Simulation summary

| Formula | Space group | Theory | Result |
|---|---|---|---|
| tetragonal Ba$_{2}$Ag$_{4}$Zn$_{3}$Ga | #115 | r2SCAN | average QTAIM charge of Ba 1.27 e; average QTAIM charge of Ag -0.60 e; average QTAIM charge of Zn -0.01 e; average QTAIM charge of Ga -0.10 e |
| hexagonal Hf$_{4}$ZnC$_{2}$Bi | #187 | r2SCAN | bulk resistivity times mean free path along the axis where the product is largest 40.6 ×10⁻¹⁶ Ω m² |
| tetragonal Li$_{3}$Pd$_{4}$Ge | #139 | r2SCAN | L* 82; CIELAB a* -1; color parameter b* 4; CIE 1976 a,b chroma 4 |
| Sr2Pd3Sn2 | C2/m | r2SCAN | average atomic basin volume of strontium from Bader analysis 20.6 Å^3; average atomic basin volume of palladium from Bader analysis 25.6 Å^3; average atomic basin volume of tin from Bader analysis 27.3 Å^3 |
| rhombohedral Mg$_{2}$GeBi | #160 | r²SCAN+rVV10 | electron occupation of the 6p subshell per bismuth atom 4.0; centre of gravity of the occupied Bi 6p states with respect to the Fermi energy -2.52 eV |
| rhombohedral Cs$_{2}$Lu$_{7}$CCl$_{18}$ | #148 | r²SCAN+rVV10 | net spin moment 0.04 μ_B/atom |
| triclinic C$_{10}$H$_{11}$NO$_{2}$ | #2 | r²SCAN+rVV10 | computed lowest direct bandgap 2.67 eV |
| orthorhombic Sc$_{2}$Rh$_{5}$Sb | #55 | r2SCAN | unscreened Drude plasma energy 2.97 eV; minimum Drude plasma frequency over polarization directions 2.51 eV; energy of the lowest-lying plasmon 11.21 eV; opaque-surface solar absorptance α$_{sol}$ 44 %; VLT (10 nm film) 15 %; spectral width of the hyperbolic regime 0.00 eV |
| tetragonal ordered VFeCoGe$_{0.5}$Si$_{0.5}$ | #115 | r2SCAN | real part of the dielectric constant at a wavelength of 633 nm 35; ε$_{2}$ at 633 nm 43 |
| triclinic Au$_{7}$Sn$_{5}$ | #2 | r2SCAN | volume 22.2 A^3/atom |
| orthorhombic MgMoPoO$_{6}$ | #18 | HSE06 | computed VBM–CBM gap 4.17 eV |
| hexagonal potassium metaplumbate | #193 | r2SCAN | energy separation between the two highest valence bands 0.00 eV |
| rhombohedral YRh$_{12}$B$_{6}$ | #166 | r2SCAN | average QTAIM charge of Y 1.92 e; average QTAIM charge of Rh -0.17 e; average QTAIM charge of B 0.03 e |
| ScHfAu2 | P4/mmm | r2SCAN | density of states at the Fermi level with spin-orbit coupling 0.86 per eV per atom |
| orthorhombic ScMgGa$_{4}$ | #71 | r2SCAN | optical reflectivity R at 450 nm 64 %; optical reflectivity R at 550 nm 64 %; optical reflectivity R at 633 nm 64 %; optical reflectivity R at 650 nm 64 % |
| monoclinic Ru$_{4}$Rh$_{2}$Pt$_{3}$ | #12 | r2SCAN | optical reflectivity R at 450 nm 77 %; optical reflectivity R at 550 nm 79 %; optical reflectivity R at 633 nm 79 %; optical reflectivity R at 650 nm 80 % |